DFT results

* Si(100)-(2×1), with one H on each dimer atom, band of the umbrella of CH3 bonded to Si (3 modes per cell) at the reacting site after the step Si-H* + SiMe3Cl → Si-SiMe3* + HCl, 1.2 nm² cell: r2SCAN+rVV10 (remark: not checked against measurements; this method's intensities are noisy on Si and Ge, and weak ones by twofold or more; the product may have lower forms) infrared intensity I⊥ (per cell, field perpendicular to the surface plane) 4.1 km/mol